DFT results

Compound, Space group, Case, Method, Remark, Result
anatase TiO2 with 2 Hf for Ti in 8 formula units, -, "one quasi-random cell, stress-free, space group C2/m, the ideal anatase cell's axes a ≤ b", r2SCAN+rVV10, this method missed its lab check; functionals give different space groups, soft phonon frequency for polarization along a 106 cm-1; soft-mode frequency ωs in the b direction 56 cm-1; soft phonon frequency for polarization along c 311 cm-1; soft-mode dielectric strength normalised to the sum over all polar phonons (E ∥ a) 0.56; relative contribution of the soft mode to the lattice dielectric constant along b 0.12; Δε_soft/ε_ion along c 0.56
a 3-atom Mo cluster on α-cristobalite SiO2(101) with 4.9 NH2 per nm², -, "lowest form found, unreacted with the surface", rev-vdW-DF2, "the same calculation in r2SCAN+rVV10 missed its lab check; may include a change of the surface itself; rests on an intact structure that is metastable against reacting with the surface; the surface is metastable, as it has a lower form", energy released per atom when isolated adatoms aggregate into the cluster (positive if exothermic) 2.52 eV; dissociation energy for loss of one atom as an isolated adatom 2.88 eV; E/atom above the bulk metal 3.73 eV; Eb = (E_slab + n E_atom − E_cluster/slab)/n 3.02 eV
alpha-germanium, -, substitutional Ag dopant, HSE06, "an unsure finite-size correction; unreliable, as a larger cell changes the relaxation energy greatly; this method missed its lab check on levels", mean phonon energy ħω for electron capture at q = 0 23 meV
clean Ag(111) surface, -, "recoil ejection of Ag from the surface, 3.86 eV of kinetic energy imparted along the outward normal to the outermost Ag, bound to the surface by 9 Ag–Ag bonds, 0.86 nm² supercell at 0 K, one MD run", r2SCAN molecular dynamics, -, upward displacement of the Ag atom at 21.95 fs 0.57 Å; upward displacement of the Ag atom at 39.99 fs 1.02 Å; upward displacement of the Ag atom at 63.16 fs 1.55 Å; upward displacement of the Ag atom at 89.05 fs 2.09 Å; upward displacement of the Ag atom at 113.88 fs 2.53 Å; upward displacement of the Ag atom at 148.77 fs 3.05 Å
interstitial H in amorphous InGaZnO4 (cooled at 270 K/ps), -, 168-atom sample no. 3, HISS, "a learned potential made the glass; the activation energy is too high, to judge by measurements", "migration energy for long-range transport measured from the global-minimum site, charge state +1 1.74 eV"
wurtzite ZnO, P63mc, "interstitial N, charge +1, spin 1, about Cs symmetry, nucleus: N with 1 O at 1.25 Å and 2 Zn at 2.07 Å, part of the defect and with the most spin", DD-PBE0 on HSE06 geometries, -, ¹⁴N isotropic hyperfine coupling constant 17.8 MHz; dipolar hyperfine coupling T of ¹⁴N (A∥ = A_iso + 2T) -16.9 MHz; ¹⁴N NQCC 1.90 MHz; Voronoi atomic spin population ρ 1.153 electrons
"face-centred cubic iridium with a clean, flat (332) surface", -, 1×1 surface unit cell, PBEsol + Boltzmann transport, the same calculation in r2SCAN missed its lab check, "fraction of drift momentum lost in surface scattering, 1 - p (0 if specular) 0.789; current-direction-averaged slope of film resistivity versus inverse thickness per surface, thick-film limit 4.83 μΩ cm nm; thickness-normalised excess resistivity Δρ·d for one surface of a thick film, current in the [1-10] direction 3.65 μΩ cm nm; thickness-normalised excess resistivity Δρ·d for one surface of a thick film, current in the [11-3] direction 6.02 μΩ cm nm; diffuse scattering fraction 1 - p before relaxation (0 for specular scattering) 0.764; fully diffuse value of one surface's contribution to (ρ − ρ0)d in a thick film 6.12 μΩ cm nm"
Al(CH3CH(CH2)CH3)2(Me-amd) adsorbed on Al-terminated θ-CuAl2(001), -, "Me-amd: N,N'-dimethylacetamidinate", rev-vdW-DF2, this method missed its lab check on binding energies, free energy of adsorption with harmonic vibrational contributions at 200 °C and 10 Pa -0.16 eV; free energy of adsorption with harmonic vibrational contributions at 300 °C and 10 Pa 0.21 eV; free energy of adsorption with harmonic vibrational contributions at 400 °C and 10 Pa 0.58 eV